First-principles data

Formula  Space group  System  Theory  Remark  Result
A15 V3Si  Pm-3n  +1.5% [111] uniaxial strain  MN12-SX  -  DOS within ~0.2 eV of E_F 0.756 states/eV per atom
ScRhGe  P-62m  +0.8% [11-20] uniaxial strain  PBEsol  -  DOS within ~0.2 eV of E_F 0.421 states/eV per atom; strain-induced change in total energy 0.588 meV per atom; uniaxial stress (tension positive) 1.538 GPa
MgIr4Ga3  R-3m  at 8 GPa  optPBE-vdW  -  DOS within ~0.2 eV of E_F 0.145 states/eV per atom
CoAlSn  I4mm  -  PBEsol  -  DOS within ~0.2 eV of E_F 0.463 states/eV per atom; avg. Fermi velocity v_F 5.071 10⁵ m/s
LiYCu4  F-43m  -  MS-PBEl  -  DOS within ~0.2 eV of E_F 0.638 states/eV per atom
InNi2Al  P4/mmm  -  HSE06  -  DOS within ~0.2 eV of E_F 0.313 states/eV per atom; avg. Fermi velocity v_F 8.665 10⁵ m/s
CaFeO2  P4/mmm  -  r²SCAN+SOC  -  DOS within ~0.2 eV of E_F 0.293 states/eV per atom; maximum spin magnetic moment on a single atom 3.370 μ_B; maximum absolute site-resolved orbital moment m_orb 0.024 μ_B
NiAs-type NbS  P63/mmc  ε = -2.25% along [11-20], all other strain components zero  LDA  -  DOS within ~0.2 eV of E_F 0.667 states/eV per atom; avg. Fermi velocity v_F 5.162 10⁵ m/s
Ru3AlCo3  R3m  -  r2SCAN  not the ground state  DOS within ~0.2 eV of E_F 0.758 states/eV per atom; spin polarization P close to the Fermi level -20.79 %; maximum spin magnetic moment on a single atom 2.096 μ_B
LiCoN  Pmn21  +4.5% equibiaxial strain in (010), other strain components zero  WC  -  DOS within ~0.2 eV of E_F 0.598 states/eV per atom
Ta2Se  P4/nmm  biaxial ε_∥ = -3%, (001) plane  r²SCAN+D3(BJ)  -  DOS within ~0.2 eV of E_F 0.696 states/eV per atom; avg. in-plane stress (+ = tension) -11.10 GPa
HfW2CrN2  P4mm  -  HSE06  -  DOS within ~0.2 eV of E_F 0.227 states/eV per atom
W5MoNi2  P-4m2  -  PBEsol  -  DOS within ~0.2 eV of E_F 1.034 states/eV per atom
Co2Pt7  P-31m  keeping the Rh2Pt7 lattice  PBEsol  -  DOS within ~0.2 eV of E_F 1.210 states/eV per atom; spin polarization P close to the Fermi level -38.14 %; maximum spin magnetic moment on a single atom 2.095 μ_B
BaVCoP2  I-4m2  at 6 GPa  LAK  -  DOS within ~0.2 eV of E_F 0.466 states/eV per atom; spin polarization P close to the Fermi level -34.81 %; maximum spin magnetic moment on a single atom 1.379 μ_B
TiReFe4  F-43m  keeping the TiMnFe4 lattice  r2SCAN  -  DOS within ~0.2 eV of E_F 0.597 states/eV per atom; spin polarization P close to the Fermi level 3.21 %; maximum spin magnetic moment on a single atom 2.605 μ_B
ScAs  Pm-3m  on the lattice of ScSb  HSE06  -  DOS within ~0.2 eV of E_F 0.362 states/eV per atom
Hf3Zr3PtSb2  P-62m  biaxial ε_∥ = -1%, (11-20) plane  r2SCAN  -  DOS within ~0.2 eV of E_F 0.528 states/eV per atom; strain-induced change in total energy 3.068 meV per atom; avg. in-plane stress (+ = tension) -2.327 GPa
cubic perovskite BaNbO3  Pm-3m  at 12 GPa  r2SCAN  -  DOS within ~0.2 eV of E_F 0.232 states/eV per atom
SnPb6Si  Amm2  -  LDA  -  DOS within ~0.2 eV of E_F 0.505 states/eV per atom
MgScInAl  Pmmm  -  PBEsol  -  DOS within ~0.2 eV of E_F 0.330 states/eV per atom; avg. Fermi velocity v_F 7.091 10⁵ m/s
WTi2Al3  Amm2  -  LDA+SOC  -  DOS within ~0.2 eV of E_F 0.728 states/eV per atom
Ir3Te2  R32  -  r2SCAN  -  DOS within ~0.2 eV of E_F 0.656 states/eV per atom
TiNi4Au  F-43m  at 5 GPa  r2SCAN  -  DOS within ~0.2 eV of E_F 0.599 states/eV per atom
Ga2Se2Te  R3m  -  LDA  -  DOS within ~0.2 eV of E_F 0.298 states/eV per atom
Cu3Se2  R32  keeping the Pd3Se2 lattice  SCAN+rVV10  -  DOS within ~0.2 eV of E_F 0.970 states/eV per atom
CsLaTa2O6  Fm-3m  -  optB88-vdW  -  DOS within ~0.2 eV of E_F 0.310 states/eV per atom
ThCr2Ge2  I4/mmm  -  optB86b-vdW  -  DOS within ~0.2 eV of E_F 0.712 states/eV per atom; maximum spin magnetic moment on a single atom 2.462 μ_B
Co2C  Pnnm  -0.8% [001] uniaxial strain  r2SCAN  -  DOS within ~0.2 eV of E_F 0.893 states/eV per atom; strain-induced change in total energy 0.589 meV per atom; uniaxial stress (tension positive) -2.666 GPa
SnGe3  I-42d  -  PBEsol  -  DOS within ~0.2 eV of E_F 0.028 states/eV per atom
V2Pd3Pt3  Pmmm  -  PBEsol+SOC  -  DOS within ~0.2 eV of E_F 0.911 states/eV per atom; maximum spin magnetic moment on a single atom 0.387 μ_B; maximum absolute site-resolved orbital moment m_orb 0.012 μ_B
HfTa2NbC3  R3m  -  OFR2  -  DOS within ~0.2 eV of E_F 0.667 states/eV per atom